Compound, Symmetry, Theory, Formation energy from the elements [eV per atom]
MoWTa2As4, Amm2, PET-OMat-S (machine-learned potential), -0.3